Simulation summary

With DFT-PBE, we obtain for the HS–Si–Si(NH)–CH₃ surface dimer under +1.5% strain a strain and crowding energy of 1.05 eV per dimer and an ionisation energy of 4.26 eV.
With DFT-PBE, we obtain for a surface of H₂N–Si–CH₂–Si(NH)(O)–H dimers strained by −1% a strain and crowding energy of 1.70 eV per dimer and an ionisation energy of 3.53 eV.
With DFT-PBE, we obtain for H3C–Si–O–Si–OCH3 dimers a strain and crowding energy of 0.18 eV per dimer and an ionisation energy of 3.83 eV.
Calculations on a surface with NC–Si(NH)–O–Si–Cl dimers at a strain of −1% with DFT-PBE yield a strain and crowding energy of 1.25 eV per dimer.
With DFT-PBE, we obtain for the Si–O–Si(O)(O) dimer terminated by H (left) and OCH₃ (right) at +2% strain a strain and crowding energy of 0.17 eV per dimer and an ionisation energy of 4.06 eV.
With DFT-PBE, we obtain for a −1% strained surface of H₃CO–Si–NH–Si–NH₂ dimers a strain and crowding energy of 0.16 eV per dimer and an ionisation energy of 3.46 eV.
Calculations on the H₂N–Si–O–Si(NH)–F dimer under −1.7% strain with DFT-PBE yield a strain and crowding energy of 0.76 eV per dimer and an ionisation energy of 4.58 eV.
Calculations on a surface composed of H₃C–Si–O–Si–NH₂ dimers with DFT-PBE yield a strain and crowding energy of 0.32 eV per dimer and an ionisation energy of 3.63 eV.
Calculations on the H₂N-Si-Si-H surface dimer (ε = +1.5%) with DFT-PBE yield a strain and crowding energy of 0.07 eV per dimer.
With DFT-PBE, we obtain for the +0.5%-strained, S-bridged dimer structure H₃CO–Si–S–Si–OH a strain and crowding energy of 0.25 eV per dimer and an ionisation energy of 4.45 eV.
With DFT-PBE, we obtain for the Si–S–Si dimer with H₃C– on the left Si atom and –H on the right a strain and crowding energy of 0.40 eV per dimer and an ionisation energy of 4.59 eV.
With DFT-PBE, we obtain for H2N–Si–CH2–Si–H dimers at +1.5% strain a strain and crowding energy of 0.16 eV per dimer and an ionisation energy of 3.93 eV.
With DFT-PBE, we obtain for the H₃C–Si(O)(O)–O–Si–SH dimer configuration under an applied strain of −1.5% a strain and crowding energy of 0.85 eV per dimer and an ionisation energy of 4.17 eV.
Calculations on the dimerized HO–Si(O)(O)–Si–NH₂ surface strained by −0.5% with DFT-PBE yield a strain and crowding energy of 0.53 eV per dimer and an ionisation energy of 4.21 eV.
With DFT-PBE, we obtain for HO–Si–CH2–Si–OCH3 dimers at −1% strain a strain and crowding energy of 0.22 eV per dimer and an ionisation energy of 3.89 eV.
With DFT-PBE, we obtain for F–Si(O)(O)–S–Si–OH dimers at −0.5% strain a strain and crowding energy of 0.69 eV per dimer and an ionisation energy of 5.19 eV.